Crystal, Symmetry, Case, Functional, Remark, Result
zinc tin nitride (ZnSnN2), R3m, -, PBE, -, cell volume per atom 14.1 Å^3/atom
Na2PdAs2, Cmcm, -, r²SCAN, -, cell volume per atom 22.7 Å^3/atom
YSc2N3, P-3m1, -, optB88-vdW, -, D(E) averaged from about 0.2 eV below to about 0.2 eV above EF 0.018 states/eV per atom
tantalum molybdenum nitride TaMo3N4, P2/m, -, PET-MAD-S 1.6 (machine-learned potential), -, cell volume per atom 10.2 Å^3/atom
Ru-Ir-Cu-Al compound Ru4IrCu3Al6, Amm2, -, PET-MAD-S 1.6 (machine-learned potential), -, cell volume per atom 13.1 Å^3/atom
caesium fluoride (CsF), -, freestanding sheet, CHGNet 0.3.0 (machine-learned potential), -, mean in-plane stiffness (2D Young's modulus) 22.57 N/m
CsRbAuInCl6, F-43m, -, PBE+D3(BJ), -, cell volume per atom 28.6 Å^3/atom
nickel copper thallium arsenide NiCu3TlAs10, R3m, -, PBE, -, magnetic moment 0.00 Bohr magnetons per atom
1T-palladium diselenide, -, pressure: 3 GPa, rSCAN, -, D(E) averaged from about 0.2 eV below to about 0.2 eV above EF 0.386 states/eV per atom; mean magnitude of the group velocity on the Fermi surface 5.764 10⁵ m/s
α-zirconium, -, -, PBEsol+SOC, -, D(E) averaged from about 0.2 eV below to about 0.2 eV above EF 1.020 states/eV per atom; mean magnitude of the group velocity on the Fermi surface 3.310 10⁵ m/s
Ga2In2SSe3, -, "freestanding sheet, under an in-plane biaxial strain of +4.8%", PW91, doubtful, IP 5.88 eV
Mg10GeBi, C2, -, PBE, -, unit-cell edge length a 11.00 angstrom; unit cell dimension b 5.491 angstrom; unit-cell edge length c 9.571 angstrom; ρ_calc 3.167 g/cc; mean distance to the closest neighbouring atom 3.089 angstrom; β (conventional cell) 107.9 °